Calculated properties

DFT (PBEsol) gives PoAlGaSe4 (space group I-4) a frequency of the lowest Γ-point optical mode (negative values denote imaginary frequencies) of 77.80 1/cm, an average high-frequency dielectric constant of 9.723, a polarization-averaged long-wavelength refractive index of 3.118 and a signed birefringence (n_ε − n_ω) of -0.509. DFT (PBEsol) gives SnGe4Si (space group Imm2) (at 1.5 GPa) a frequency of the lowest Γ-point optical mode (negative values denote imaginary frequencies) of 54.43 1/cm. optPBE-vdW predicts that NaCaCdInBr₆ (space group R3) has a ΔH_f of -1.58 eV atom⁻¹. DFT (r2SCAN) predicts that AlTe (space group Fm-3m) has a mean density of states in a window of roughly ±0.2 eV centred on E_F of 0.434 states/eV per atom and a mean carrier speed at the Fermi energy of 9.912 10⁵ m/s. rVV10 predicts that Tl₄H₄TeSe₃ (space group P1) (remark: doubtful) has a hole effective mass (harmonic mean over directions) of 2.627 m_0. DFT (PBEsol) gives ScSeCl (space group F-43m) (remark: without LO-TO splitting) a top zone-centre optical mode of 187 1/cm. DFT-LDA gives SrCaCdI₆ (space group P312) a m_e* of 0.35 m_0. DFT-LDA predicts that LiAg₃Sr₄As₄ (space group I-42m) has an average volume per atom of 22.6 Å3/atom.